Task: estimate the scalar-relativistic MP2 result for an isolated pair of neutral Xe and Au atoms (lowest electronic state found, classical scattering by the repulsive part of the potential, by centre-of-mass energy) (remark: not checked against measurements).
Answer: σMT(E = 100 eV) 5.91 Å² and σMT(E = 300 eV) 3.94 Å²

Task: estimate the r2SCAN result for an O atom (bonded to 2 In and 2 Zn; 3.01 Å from the defect) at interstitial H (charge -1; as a hydroxyl; nearest metals Zn at 2.3 Å, In at 2.5 Å, In at 2.6 Å, In at 2.8 Å and In at 2.8 Å) in amorphous indium zinc oxide with an atomic In:Zn ratio of 1:1 (remark: such values missed their lab check; a learned potential made the glass; metals trap two of the electrons, and in HSE06 such forms are almost never as stable as charge +1; includes a lasting rearrangement of the glass).
Answer: oxygen-17 quadrupolar coupling C_Q 3.50 MHz and quadrupolar asymmetry 0.59

Q: What does r²SCAN-D4//PBE0-D3(BJ) give for the gas-phase reaction NbF3 → NbF2 + F (remark: not checked against measurements; a ground state's spin is unsure)?
A: The reaction enthalpy at 298 K is 556.9 kJ/mol.

Q: What does ωB97X-D3(BJ) give for gaseous Ir(NMe2)3⁺ (doublet, cation of: tris(dimethylamido)iridium)?
A: The central atom–ligand distance d(Ir–N) is 1.849 Å and the ∠N–Ir–N is 120 degrees.

Task: estimate the CCSD(T)//PBE0-D3(BJ) result for the gas-phase reaction La(iBu)3 → La(iBu)2 + iBu (remark: not checked against measurements; the program warned about an electronic state).
Answer: bond dissociation enthalpy (BDE) at 298 K 279.3 kJ/mol

Q: What does ωB97M-V//ωB97X-D3(BJ) give for gaseous AlMe(NMe2)2 (name: bis(dimethylamido)(methyl)aluminium) (remark: the ion is at best metastable)?
A: The rms radius of the anion orbital holding the extra electron after geometry relaxation is 2.6 Å.

Task: estimate the r²SCAN+rVV10 result for the reaction HfCp(OMe)3 → Hf(C5H5)(OMe)2* + OMe* (HfCp(OMe)3 = (cyclopentadienyl)trimethoxohafnium) on OH-terminated amorphous Al2O3 (7.2 OH nm⁻²) (simulation cell cross-section 1.11 nm²) (remark: crowded by its periodic images; one patch of a glass that a learned potential made; the slab has a lower form).
Answer: qB(reacting Al, TS) from Bader charge analysis 2.60 e and qB(reacting Hf, TS) from Bader charge analysis 2.58 e

Task: estimate the r²SCAN+rVV10 result for the reaction AlMe2(OiPr) → AlMe(OiPr)* + Me* (AlMe2(OiPr) = isopropoxodimethylaluminium) at a full inhibitor layer of butanethiol (bound by BuSH → C4H9S* + ½ H2; 5.7 per nm²) on bare Ru(0001) surface (simulation cell cross-section 1.57 nm²) (remark: an unconfirmed saddle; the inhibitors move aside, over an unknown barrier).
Answer: qB(reacting Al, TS) from Bader charge analysis 2.34 e and qB(reacting C, TS) from Bader charge analysis -0.36 e

Task: estimate the HSE06 on r²SCAN geometries result for an O atom (bonded to 2 Ga and 1 Zn; 3.90 Å from the defect) at an O vacancy (charge +2; the missing O was bonded to 1 In, 1 Ga and 2 Zn; nearest metals Zn at 2.1 Å, Zn at 2.2 Å, In at 2.4 Å, Ga at 2.5 Å and In at 3.0 Å) in amorphous In-Ga-Zn oxide (In:Ga:Zn = 2:1:3) (remark: such values missed their lab check; a learned potential made the glass).
Answer: oxygen-17 quadrupolar coupling C_Q 4.50 MHz

Task: estimate the scalar-relativistic CCSD(T) result for a pair of neutral Mo and Pb atoms in vacuum (lowest state identified, atoms colliding head-on, vs. initial relative kinetic energy) (remark: not checked against measurements).
Answer: closest-approach distance at 300 eV 0.995 Å, closest-approach distance at 1000 eV 0.746 Å and closest-approach distance at 3000 eV 0.545 Å

Q: What does rev-vdW-DF2 give for nitrogen replacing one aluminum atom in the outermost layer of the (110) surface of RuAl terminated by aluminum and ruthenium (N moves off-site on relaxation) (remark: metastable, as the impurity lies lower away from the site)?
A: The N height above the topmost atoms of the clean surface is -0.05 Å, the off-site relaxation distance of nitrogen is 1.30 Å, the distance from the nitrogen atom to its nearest ruthenium neighbor is 1.92 Å, the distance from the nitrogen atom to its nearest aluminum neighbor is 1.99 Å, the q_Bader(N) is -1.17 e and the maximum relaxation distance of any host atom is 0.32 Å.

Q: What does r2SCAN give for an In atom (bonded to 5 O; 2.92 Å from the defect) at an O vacancy (charge 0; the missing O was bonded to 3 In and 1 Zn; nearest metals Zn at 1.6 Å, In at 1.9 Å, In at 2.5 Å, In at 2.9 Å and In at 3.1 Å) in amorphous oxide with a metal composition of In:Ga:Zn = 3:1:2 (remark: not checked against measurements; a learned potential made the glass; it may ionize in a larger cell; with the core hole its sign may differ)?
A: The initial-state In 1s core-level binding energy shift relative to the In average in the defect-free film is 0.28 eV and the initial-state contribution to the In 1s binding energy shift, referenced to the same atom with no defect present is -0.04 eV.

Task: estimate the ωB97X-D3(BJ) result for gaseous SiEtCl3⁻ (doublet, anion of: trichloro(ethyl)silane).
Answer: ∠(Cl–Si–Cl)_max 157 degrees

Q: What does r2SCAN give for interstitial Na in a-SiCN:H with 39 at.% H (+1 charge state, average over supercells) (remark: the glass is a bond-switching model)?
A: The Q_Bader(Na) at the initial minimum of the migration path is 0.90 e, the total magnetisation at the starting point of the migration path is 0 Bohr magnetons, the distance from Na to its nearest atom at the start of migration is 2.37 Å and the distortion energy of the amorphous matrix in the initial state of migration is 0.35 eV.

Q: What does r2SCAN give for Ta on Hf's site in HfZrO4 in Pc (polar orthorhombic phase, Hf and Zr in alternate (001) planes, charge +1) (remark: such values missed their lab check, which had only other elements)?
A: The Zr 3d ΔBE (initial state, defective minus perfect crystal, 2-atom average at 3.4 Å from the defect center) is 0.18 eV, the Zr 3d ΔBE (initial state, defective minus perfect crystal, 2-atom average at 3.5 Å from the defect center) is 0.15 eV and the Zr 3d EB(defective) − EB(pristine) in the initial-state picture for an atom 3.7 Å from the defect centre is 0.24 eV.

Q: What does CCSD(T)//PBE0-D3(BJ) give for the gas-phase reaction IrHCl2 → IrCl + HCl (remark: not checked against measurements; the saddle lies below the separated products; the program warned about an electronic state)?
A: The ΔH‡ (298 K), one step is 116.3 kJ/mol.

Task: estimate the transition-state theory on ωB97M-V//PBE0-D3(BJ) result for the gas-phase reaction Ru(acac)3 + H2 → RuH(acac)2 + Hacac (acac: acetylacetonato) (remark: not checked against measurements; oxidative addition wasn't searched).
Answer: log10 of the pseudo-first-order rate constant in s⁻¹ at 100 Pa of co-reactant and 200 °C -7.9, log10 of the pseudo-first-order rate constant in s⁻¹ at 100 Pa of co-reactant and 300 °C -5.8 and log10 of the pseudo-first-order rate constant in s⁻¹ at 100 Pa of co-reactant and 400 °C -4.3

Task: estimate the r2SCAN result for an O atom (bonded to 3 Ga; 2.65 Å from the defect) at an O vacancy holding two H (charge +2; as one H on metal and a hydroxyl; the missing O was bonded to 3 Ga; nearest metals Ga at 1.8 Å, Ga at 1.8 Å, Ga at 2.6 Å, Ga at 3.1 Å and Ga at 3.5 Å) in non-crystalline Ga2O3 (remark: such values missed their lab check; a learned potential made the glass).
Answer: oxygen-17 quadrupolar coupling C_Q 5.80 MHz and quadrupolar asymmetry 0.50

Task: estimate the rev-vdW-DF2//r²SCAN+rVV10 result for the reaction O-Hf(NEt2)3* → O-HfH(NEt2)2* + EtN=CHMe (β-hydride elimination; following O-H* + Hf(NEt2)4 → O-Hf(NEt2)3* + HNEt2; the grafted Hf is bonded to one O and one OH of the surface) on α-cristobalite SiO2(101) with 4.9 single silanols per nm² (1.63 nm² cell) (remark: not checked against measurements; other bonds change too).
Answer: reaction energy to the adsorbed products, before desorption 1.64 eV

Q: What does harmonic transition-state theory on optB88-vdW//rev-vdW-DF2 give for the decomposition of chemisorbed or physisorbed AlH3F to surface-bound AlH2F and H on Al/Rh-terminated RhAl(110) (remark: the same calculation in rev-vdW-DF2 missed its lab check on barriers)?
A: The log10 of the forward rate constant in s⁻¹ at 200 °C is 12.6, the log10 of the forward rate constant in s⁻¹ at 300 °C is 12.7, the log10 of the forward rate constant in s⁻¹ at 400 °C is 12.8 and the 300 °C reverse rate constant per site at unit coverages, log10(k/s⁻¹) is 9.6.

Task: estimate the HSE06 on r²SCAN geometries result for a Zn atom (bonded to 3 O; 2.82 Å from the defect) at interstitial H (charge -1; as a hydroxyl; nearest metals In at 2.6 Å, In at 2.7 Å, Zn at 2.8 Å, Ga at 2.8 Å and Zn at 3.2 Å) in amorphous oxide with a metal composition of In:Ga:Zn = 2:1:1 (remark: such values missed their lab check; a learned potential made the glass; it may ionize in a larger cell; metals trap two of the electrons, and in HSE06 such forms are almost never as stable as charge +1).
Answer: ⁶⁷Zn NMR quadrupolar coupling parameter C_Q 48.5 MHz

Task: estimate the r²SCAN with HSE06 band edges result for a Cr interstitial (Cr_{i}) in anatase TiO2 (remark: a lower state may be missing; less sure for a partly filled d or f shell; the host's gap is unsure).
Answer: (4+/3+) transition level above the valence band 2.48 eV, (4+/3+) transition level below the conduction band 1.15 eV, (3+/2+) triple donor level above the valence band 3.22 eV and (3+/2+) triple donor level below the conduction band 0.41 eV

Q: What does r²SCAN on r²SCAN+rVV10 geometries give for one H2O molecule in glassy Si4O5N2 (passing through a ring of 6 Si, 1 N and 5 O at one periodic cell's bottleneck, centred 1.91 Å from the nearest atom of the undisturbed structure, closest contact 1.88 Å between H of the gas and O of the glass) (remark: not checked against measurements; a learned potential made the glass; for the intact gas, which may also react with the glass)?
A: The overall permeation barrier along the optimal minimum-energy path (MEP) through the glass, referenced to the isolated gas species is 0.89 eV and the overall diffusion barrier along the optimal minimum-energy path (MEP) through the glass, referenced to the lowest-energy site is 1.32 eV.

Q: What does a mean-field microkinetic model on RPBE//rev-vdW-DF2 (worse than guessing on published processes) give for thermal ALD of NbSi2 on Si-terminated NbSi2(10-12) from NbH3Cp2, then Si3H8 (doses: 10 Pa for 2 s then 100 Pa for 10 s, with 5 s purges) (remark: this model missed its lab check; the model has no sink for the precursor's carbon, so any that stays limits growth; saturation is unsure, as dense layers rebuild the surface; no growth of NbSi2; that may be false, as this functional puts deposition too far uphill)?
A: The net per-cycle Nb growth at 100 °C is 0.00 atoms/nm², the net per-cycle Si growth at 100 °C is 0.00 atoms/nm², the net per-cycle Nb growth at 200 °C is 0.00 atoms/nm², the net per-cycle Si growth at 200 °C is 0.00 atoms/nm², the net per-cycle Nb growth at 300 °C is 0.00 atoms/nm² and the net per-cycle Si growth at 300 °C is 0.00 atoms/nm².

Q: What does harmonic transition-state theory on RPBE//rev-vdW-DF2 give for the reaction SiH2SiH2* → 2 SiH2* on Si-terminated TiSi(210) (axes b < c < a) (remark: the saddle has no imaginary mode on a rigid slab)?
A: The log10 of the forward rate constant in s⁻¹ at 200 °C is 4.1, the log10 of the forward rate constant in s⁻¹ at 300 °C is 5.6, the log10 of the forward rate constant in s⁻¹ at 400 °C is 6.8 and the 300 °C reverse rate constant per site at unit coverages, log10(k/s⁻¹) is 9.0.

Q: What does transition-state theory on optB88-vdW//r²SCAN+rVV10 give for bis(ethylcyclopentadienyl)ruthenium adsorbed on a full inhibitor layer of bis(dimethylamino)dimethylsilane (bound by SiMe2(NMe2)2 + H* → SiC4H12N* + C2H7N; 3.1 per nm²), less one molecule per cell, on OH-terminated amorphous Ta2O5 (4.7 OH nm⁻²) (1.27 nm² surface unit cell, gas-phase pressure of 10 Pa) (remark: not checked against measurements; one patch of a glass that a learned potential made; the slab has a lower form; with estimated vibrations)?
A: The lg θeq for molecular adsorption at 250 °C, with no reactions considered is -5.8.

Task: estimate the rev-vdW-DF2 result for the surface step CH3F(ads) → CH3(ads) + F(ads) on CsCl-structured RuSi(110) with mixed Ru/Si termination.
Answer: C-F bond length in the transition state (breaking bond) 1.94 Å, magnitude of the imaginary frequency at the transition state in the rigid-slab approximation 468 cm-1, net Bader charge of the adsorbate at the transition state -0.44 e and zero-point energy contribution to the forward activation barrier -0.11 eV

Q: What does r²SCAN+rVV10//rev-vdW-DF2 give for TiNCl* dissociation into TiCl* and N* on the N/Ti-terminated TiN(100) surface (remark: the same calculation in rev-vdW-DF2 missed its lab check)?
A: The transition-state energy relative to the adsorbed reactant is 3.65 eV.

Task: estimate the B3LYP-D4/C-PCM result for the third intermediate in the aqueous cleavage of the Si-O bond of Si(OSiH3)(OH)2-OSiH3 (a cluster model of SiO2) by HF with HCl (3 further explicit waters, etchant at 1 mol/L, its parts already together, associative path; at this point: adduct).
Answer: Si–O distance to the leaving group 1.991 Å, d(Si–F) of the new bond 1.676 Å and angle θ between the newly formed bond and the bond to the leaving group (LG) 179 degrees

Q: What does r²SCAN on r²SCAN+rVV10 geometries give for an unsupported (001) nanosheet comprising 6 cationic layers of orthorhombic Pca21-HfO2 (polarization along c, per 26 Å² cell: 3 H2O on each side, 1 H⁺ removed from the positive side and added to the negative side) (remark: not checked against measurements; some molecules are loosely bound and turn easily; sensitive to the arrangement of H)?
A: The vacuum level on the side the polarization points toward minus that on the opposite side is 1.11 eV.

Task: estimate the r²SCAN+rVV10 result for the band of the twist of CH2 bonded to C and N (the lower in wavenumber of 2 such; one mode per cell) at the reacting site after the step Hf(NEtMe)4 → Hf(NEtMe)3* + NEtMe* on clean β-Si3N4(0001) slab (supercell cross-section 1.5 nm²) (remark: the product may have lower forms).
Answer: portion of the band attributable to the stated motion 69 %

Q: What does r²SCAN+rVV10//rev-vdW-DF2 give for the elementary step SiFI3* + * → SiI3* + F* on Mo3Si(110) with Si termination (remark: the same calculation in rev-vdW-DF2 missed its lab check)?
A: The transition-state energy relative to the adsorbed reactant is 1.83 eV and the energy of the activated complex relative to the reactant in the gas phase is -0.45 eV.